Calculated properties

van der Waals bilayer of monolayer GaSe-type AlTe on polar monolayer α-In2Se3-type In2S3, 1×1/1×1, polar layer adapted to the lattice by strain, P toward GaSe-type AlTe, stacked on the fourfold-metal face by rev-vdW-DF2 with spin-orbit coupling (remark: not checked against measurements) → energy of the top of the valence band measured from the vacuum level on the upper side, at 0.23 of the distance from Γ to K -5.380 eV, proportion of the valence-band-edge state localised in layer 1 from the bottom 17 %, proportion of the valence-band-edge state localised in layer 2 from the bottom 83 %, conduction band edge at Γ with respect to the vacuum level above the slab -4.634 eV, layer 1 character of the conduction-band minimum (bottom layer = 1) 75 %, layer 2 character of the conduction-band minimum (bottom layer = 1) 25 %
orthorhombic antimony selenide in Pnma, #62, P at the Se position (P_Se), 4c Wyckoff site, 3 Sb neighbors at an average of 2.87 Å, chemical potentials referenced to the elemental phases (Δμi = 0) by rev-vdW-DF2 with HSE06 band edges (remark: not checked against measurements) → ΔHf (EF = E_VBM + Eg/2) 1.08 eV, thermodynamically stable charge state at EF = E_VBM + Eg/2 -1 e
a-GaZnO (Ga:Zn = 1:5), O atom (bonded to 1 Ga and 3 Zn; 2.72 Å from the defect) at an O vacancy holding one H (charge -1; as H on metal; the missing O was bonded to 1 Ga and 3 Zn; nearest metals Zn at 1.6 Å, Zn at 2.2 Å, Zn at 2.2 Å, Ga at 2.3 Å and Zn at 3.3 Å) by LAK on r2SCAN geometries (remark: such values missed their lab check; a learned potential made the glass; it may ionize in a larger cell; metals trap two of the electrons, and in HSE06 such forms are almost never as stable as charge +1; the sign means little, as η is near 1) → ¹⁷O quadrupole coupling constant (C_Q) -2.98 MHz
zinc oxide (ZnO), Pd at the Zn position (Pd_Zn), orientation-averaged, defect charge +1, spin moment 3 μB, concentration 1·10²⁰ cm⁻³, neglecting scattering by free electrons and holes by HSE06 (partly with r2SCAN force constants) + T-matrix and Boltzmann transport (remark: the same calculation in r2SCAN missed its lab check on dopants that give free carriers; the defect's scattering is probably a little low; leaves out scattering by the defect's spin or reorientation) → κL reduction at room temperature 27 %, increase in inverse thermal conductivity at room temperature 6.9 m K/kW